Computed values

Si(100)-(2×1):F with one F on each dimer atom, etch step (*Ge)SiF3 + *Ge-F → *Ge + *Ge + SiF4(g) (SiF4 leaving, with a neighbour's F; once the site has reacted with 2 F2; Ge in place of two of the site's Si neighbours), 1.18 nm² cell by r²SCAN+rVV10 (remark: this method missed its lab check on barriers) => activation barrier 0.61 eV, reverse barrier (from the adsorbed products) 1.12 eV
H/Si(001)-(2×1), H-covered everywhere but the reaction site, reaction H2O(g) → OH* + H* (dissociative adsorption; OH goes to the Si atom and H to the Ge atom) at the two atoms of one dimer (bare Si and bare Ge), 2.36 nm² cell by rev-vdW-DF2//r²SCAN+rVV10 (remark: r2SCAN+rVV10 missed its lab check on barriers) => activation barrier (from the adsorbed state) 0.37 eV, transition-state energy (relative to the separated reactants) -0.30 eV, reverse barrier 1.79 eV
amorphous SiO2 with 4.1 OH per nm², reaction O-H* + SiH2(NEt2)2 → O-SiH(NEt2)2* + H2 (first ligand exchange), 1.45 nm² cell by r²SCAN+rVV10 (remark: this method missed its lab check on barriers; one patch of a glass that a learned potential made) => activation barrier (from the adsorbed state) 1.41 eV, transition-state energy (relative to the separated reactants) 0.19 eV, reverse barrier (from the adsorbed products) 2.25 eV, overall barrier (largest rise from any state to a later one, desorption included) 1.41 eV
β-Si$_3$N$_4$(10$\bar{1}$0) surface with 4.5 NH$_2$/nm² and 4.5 NH/nm², reaction N-H* + SiMe3(NMe2) → N-SiMe3* + HNMe2 (first ligand exchange), 1.32 nm² cell by ωB97M-V//r²SCAN+rVV10 (remark: r2SCAN+rVV10 missed its lab check on barriers) => activation barrier (from the adsorbed state) 1.83 eV, transition-state energy (relative to the separated reactants) 1.05 eV, reverse barrier (from the adsorbed products) 1.65 eV, overall barrier (largest rise from any state to a later one, desorption included) 1.83 eV
non-crystalline Al$_2$O$_3$ with 7.2 surface OH groups per square nanometer, reaction CoCp(CO)2 → Co(CO)2* + C5H5* (CoCp(CO)2 = dicarbonyl(cyclopentadienyl)cobalt), 1.11 nm² cell by ωB97M-V//r²SCAN+rVV10 (remark: r2SCAN+rVV10 missed its lab check on barriers; a higher saddle may lie on the way; includes a surface proton's move; one patch of a glass that a learned potential made; other bonds change too; the saddle covers only part of the step; the slab has a lower form) => activation barrier (from the adsorbed state) 2.08 eV
HfO$_2$ in the amorphous state, reaction Hf-O + H2O → Hf-OH + H-O of one molecule with one Hf-O bond, at one 2.48 Å bond picked as typical, with the attacked Hf bonded to 7 O, and the leaving O to 3 Hf at angles of 96° and 138° to the bond by PBE0-D3(BJ) on r²SCAN+rVV10 geometries (remark: barely checked against measurements; a learned potential made the glass; other bonds change too; probably about 0.2 eV too low, to judge by coupled cluster on molecules; the search is unsure in glasses with a metal; includes the molecule's move from another atom, where it may react more easily; next to no barrier is left with zero-point energy) => activation barrier (from the molecule's lowest state beside the bond) 0.03 eV
clean Cu(111), reaction Si(nBu)(OH)3 → C4H11O3Si* + H* (by C-H scission; Si(nBu)(OH)3 = butyltrihydroxysilane), 0.88 nm² cell by RPBE//r²SCAN+rVV10 (remark: r2SCAN+rVV10 missed its lab check on barriers; crowded by its periodic images) => activation barrier (from the adsorbed state) 1.85 eV, transition-state energy (relative to the separated reactants) 2.39 eV
Ge(100)-(2×1):Cl with one Cl on each dimer atom, etch step (*Ge)2GeCl2 + Cl(g) → (*Ge)GeCl3 + *Ge• (Cl• breaking the Ge-Ge back bond; once the site has reacted with 1 Cl2), 1.28 nm² cell by RPBE//r²SCAN+rVV10 (remark: r2SCAN+rVV10 missed its lab check on barriers; includes the strain of a crowded layer; semilocal DFT tends to lower or remove radicals' barriers; the path was followed in a higher electronic state) => activation barrier (from the adsorbed state) 0.40 eV, reverse barrier 2.00 eV